{"compound": "MgHg2CoO4", "space_group": "Cm", "method": "PBEsol", "average volume per atom [Å³/atom]": 13.9}
{"compound": "Ga2In6Se5Te3", "space_group": "Pm, no. 6", "system": "(001)-plane biaxial strain: -1%", "method": "PBE+D3(BJ)", "average volume per atom [Å³/atom]": 30.0}